Ni4PdAlGa2 (P4/mmm)
functional: GGA-PBEsol
D(E) averaged from about 0.4 eV below to about 0.4 eV above E_F: 0.418 states/eV per atom
ΔH_mix relative to Ni4PdAl3 (P4/mmm) and Ni4PdGa3 (P4/mmm): -4.559 meV atom⁻¹

WTiO4 (P21212)
functional: HSE
D(E) averaged from about 0.4 eV below to about 0.4 eV above E_F: 0.312 states/eV per atom

V2MoRu (P4/mmm)
functional: HSE
D(E) averaged from about 0.4 eV below to about 0.4 eV above E_F: 0.374 states/eV per atom

YCu2Sb2S2O4 (I4/mmm)
functional: DFT-LDA
D(E) averaged from about 0.4 eV below to about 0.4 eV above E_F: 0.294 states/eV per atom

HfZrTaS6 (P3m1), Cr substituting for Ta, 1 in 4
functional: HSE
D(E) averaged from about 0.4 eV below to about 0.4 eV above E_F: 0.165 states/eV per atom
spin polarisation of the electronic states near the Fermi level: 6.61 %
largest local spin magnetic moment μ_spin: 3.007 Bohr magnetons

Co1 Pd1 Sc1 Zn1 (F-43m), neutral interstitial O atom, 32-atom supercell
functional: GGA-PBEsol
D(E) averaged from about 0.4 eV below to about 0.4 eV above E_F: 0.498 states/eV per atom

Ni3In (Pm-3m), Ru substituting for In, 25% Ru
functional: HSEsol
D(E) averaged from about 0.4 eV below to about 0.4 eV above E_F: 0.248 states/eV per atom
spin polarisation of the electronic states near the Fermi level: -7.47 %
net spin magnetization integrated over the cell: 9.803 Bohr magnetons
largest local spin magnetic moment μ_spin: 2.087 Bohr magnetons

Ba3 Cu3 Si2 (R-3m), neutral Ba on the Cu site, 32-atom supercell
functional: BEEF-vdW
D(E) averaged from about 0.4 eV below to about 0.4 eV above E_F: 0.512 states/eV per atom

Hf6 In2 Pt1 (P-62m), neutral vacancy on the Hf sublattice (13-fold site), 27-atom supercell
functional: MS0
D(E) averaged from about 0.4 eV below to about 0.4 eV above E_F: 0.851 states/eV per atom

monteponite (cadmium oxide)
functional: r²SCAN
remark: doubtful: the average over energy may be far from the value at the Fermi level itself, and can even change the other way
D(E) averaged from about 0.4 eV below to about 0.4 eV above E_F: 0.208 states/eV per atom

Hf4 N6 Ti1 Zr1 (P3), neutral Zr on the Hf site (site 2 of 2), 36-atom supercell
functional: HSE
D(E) averaged from about 0.4 eV below to about 0.4 eV above E_F: 0.217 states/eV per atom

PdCu4Sb (F-43m), Pt substituting for Cu, 1 in 16
functional: r2SCAN+rVV10
D(E) averaged from about 0.4 eV below to about 0.4 eV above E_F: 0.411 states/eV per atom

Al5 Ti2 (P-1), neutral vacancy on the Al sublattice (site 1 of 3), 28-atom supercell
functional: BEEF-vdW
D(E) averaged from about 0.4 eV below to about 0.4 eV above E_F: 0.676 states/eV per atom

Ba5Ag2Sn (Fmmm)
functional: HSEsol
D(E) averaged from about 0.4 eV below to about 0.4 eV above E_F: 0.754 states/eV per atom

Ca2 In8 Pd1 (P4/mmm)
functional: AM05
D(E) averaged from about 0.4 eV below to about 0.4 eV above E_F: 0.431 states/eV per atom

Al1 Co2 Mn1 (Fm-3m), Co-site Sn, site fraction 1/16
functional: GGA-PBEsol
D(E) averaged from about 0.4 eV below to about 0.4 eV above E_F: 0.611 states/eV per atom
spin polarisation of the electronic states near the Fermi level: 56.06 %
net spin magnetization integrated over the cell: 33.08 Bohr magnetons
largest local spin magnetic moment μ_spin: 2.683 Bohr magnetons

Ca1 Fe2 Ni3 (P6/mmm), neutral vacancy on the Fe sublattice, 36-atom supercell
functional: BEEF-vdW
D(E) averaged from about 0.4 eV below to about 0.4 eV above E_F: 0.788 states/eV per atom
spin polarisation of the electronic states near the Fermi level: -61.03 %
net spin magnetization integrated over the cell: 39.28 Bohr magnetons
largest local spin magnetic moment μ_spin: 2.760 Bohr magnetons

ScV3B8 (P6/mmm)
functional: HSE
D(E) averaged from about 0.4 eV below to about 0.4 eV above E_F: 0.246 states/eV per atom

Ga4N3As (Pm), neutral As vacancy (site 1 of 2), 32-atom cell
functional: r²SCAN
D(E) averaged from about 0.4 eV below to about 0.4 eV above E_F: 0.065 states/eV per atom

CaCdGe (P4/nmm)
functional: LAK
D(E) averaged from about 0.4 eV below to about 0.4 eV above E_F: 0.170 states/eV per atom

Hf4Zr3C7 (R-3m)
functional: GGA-PBEsol
D(E) averaged from about 0.4 eV below to about 0.4 eV above E_F: 0.154 states/eV per atom

Al1 Mo5 Pt1 Ti1 (Pmm2), neutral Ti on the Al site, 32-atom supercell
functional: r2SCAN+SOC
D(E) averaged from about 0.4 eV below to about 0.4 eV above E_F: 0.856 states/eV per atom

Al6 Cu3 Ni1 (Amm2)
functional: HSE
D(E) averaged from about 0.4 eV below to about 0.4 eV above E_F: 0.320 states/eV per atom

Al1 In2 Sb3 (Cmc21), Al-site Ge, site fraction 1/4
functional: AM05
D(E) averaged from about 0.4 eV below to about 0.4 eV above E_F: 0.361 states/eV per atom

P2 Pd8 Sb1 (C2/m), Pd-site Ag (site 3 of 3), 6.25% Ag-doped
functional: HSE
D(E) averaged from about 0.4 eV below to about 0.4 eV above E_F: 0.279 states/eV per atom

Ca1 Cu2 Mg1 P2 (P-3m1), neutral native P interstitial, 24-atom supercell
functional: BEEF-vdW
D(E) averaged from about 0.4 eV below to about 0.4 eV above E_F: 0.261 states/eV per atom

C3 N2 Ti6 (C2/m), C-site O (site 1 of 2), site fraction 1/9
functional: SOGGA
D(E) averaged from about 0.4 eV below to about 0.4 eV above E_F: 0.336 states/eV per atom

La2Ir3ZnGe4 (C222), neutral Ir vacancy (5-fold site), 30-atom cell
functional: r²SCAN
D(E) averaged from about 0.4 eV below to about 0.4 eV above E_F: 0.499 states/eV per atom

Ni5 V4 (I4/mmm), Ni-site Cu (next to 8 Ni and 4 V), site fraction 1/15
functional: r²SCAN
D(E) averaged from about 0.4 eV below to about 0.4 eV above E_F: 1.104 states/eV per atom

Y8Bi2TeS5 (Immm)
functional: GGA-PBEsol
D(E) averaged from about 0.4 eV below to about 0.4 eV above E_F: 0.402 states/eV per atom
ΔH_mix relative to Y4BiTe3 (Cmmm) and Y4BiS3 (Cmmm): 74.82 meV atom⁻¹

Ag1 Ti2 (I4/mmm), Ag-site Y, site fraction 1/9
functional: optPBE-vdW
D(E) averaged from about 0.4 eV below to about 0.4 eV above E_F: 0.996 states/eV per atom

Cu5 Pt7 (P4mm), Pt-site Ni (site 4 of 7), 14.3% Ni-doped
functional: GGA-PBEsol
D(E) averaged from about 0.4 eV below to about 0.4 eV above E_F: 1.003 states/eV per atom
spin polarisation of the electronic states near the Fermi level: -10.44 %
net spin magnetization integrated over the cell: 1.155 Bohr magnetons
largest local spin magnetic moment μ_spin: 0.607 Bohr magnetons